Simulation summary

crystal & symmetry & system & functional & result \\
\hline
rhombohedral La3Ir8Ag & R3m & biaxially strained by -0.75% in the (0001) plane & DFT (PBEsol) & near-Fermi-level density of states (DOS, window half-width ≈ 0.4 eV) 0.750 states/eV per atom; strain energy 2.479 meV atom⁻¹; average in-plane stress (tensile positive) -2.828 GPa \\
LiGaVS4 & Imma & +2% biaxial strain in the (100) plane & DFT (PBEsol) & near-Fermi-level density of states (DOS, window half-width ≈ 0.4 eV) 0.448 states/eV per atom; spin polarization near the Fermi level 60.70 %; maximum atom-resolved spin moment 0.947 Bohr magnetons; strain energy 4.527 meV atom⁻¹; average in-plane stress (tensile positive) 1.942 GPa \\
tetragonal HfTiV4H8 & I-4 & - & r2SCAN meta-GGA & near-Fermi-level density of states (DOS, window half-width ≈ 0.4 eV) 0.464 states/eV per atom \\
Cu2SSe & P3m1 & - & DFT (PBEsol) & near-Fermi-level density of states (DOS, window half-width ≈ 0.4 eV) 0.345 states/eV per atom \\